{"formula": "gaseous AlH2Me", "case": "name: dihydrido(methyl)aluminium", "xc": "ωB97M-V//ωB97X-D3(BJ)", "IP_vert [eV]": 10.54, "AIE [eV]": 9.54}
{"formula": "gaseous AsO(OH)2", "case": "name: dihydroxooxoarsenic", "xc": "CCSD(T)//ωB97X-D3(BJ)", "remark": "not checked against measurements", "IP_vert [eV]": 10.30, "AIE [eV]": 8.86, "VEA [eV]": 2.70, "adiabatic electron affinity [eV]": 3.38, "E(neutral) − E(anion) at the anion's equilibrium geometry [eV]": 3.78}
{"formula": "gaseous SiO(OH)2", "case": "name: dihydroxooxosilicon", "xc": "r2SCAN-D4//ωB97X-D3(BJ)", "remark": "not checked against measurements", "IP_vert [eV]": 10.84, "AIE [eV]": 10.28, "adiabatic electron affinity [eV]": 0.71, "E(neutral) − E(anion) at the anion's equilibrium geometry [eV]": 1.86}
{"formula": "gaseous Mo(OH)2", "case": "name: dihydroxomolybdenum", "xc": "B2GP-PLYP-D3(BJ)//ωB97X-D3(BJ)", "remark": "not checked against measurements", "IP_vert [eV]": 7.87, "AIE [eV]": 6.96}
{"formula": "gaseous BH2(NHMe)", "case": "name: (methylamino)borane", "xc": "B2GP-PLYP-D3(BJ)//ωB97X-D3(BJ)", "IP_vert [eV]": 10.28}
{"formula": "gaseous Pd(OAc)2", "case": "name: bis(acetato)palladium", "xc": "PBE0-D3(BJ)//ωB97X-D3(BJ)", "remark": "not checked against measurements", "IP_vert [eV]": 9.31, "AIE [eV]": 9.20, "VEA [eV]": 0.79, "adiabatic electron affinity [eV]": 1.97, "E(neutral) − E(anion) at the anion's equilibrium geometry [eV]": 3.16}
{"formula": "gaseous Hf(NH2)2(NMe2)", "case": "name: diamido(dimethylamido)hafnium", "xc": "B2GP-PLYP-D3(BJ)//ωB97X-D3(BJ)", "remark": "not checked against measurements", "IP_vert [eV]": 5.68, "AIE [eV]": 5.55, "VEA [eV]": 0.19, "adiabatic electron affinity [eV]": 0.30, "E(neutral) − E(anion) at the anion's equilibrium geometry [eV]": 0.49}
{"formula": "gaseous SnH3(OMe)", "case": "name: trihydrido(methoxo)tin", "xc": "r2SCAN-D4//ωB97X-D3(BJ)", "remark": "not checked against measurements", "IP_vert [eV]": 9.53, "AIE [eV]": 8.97}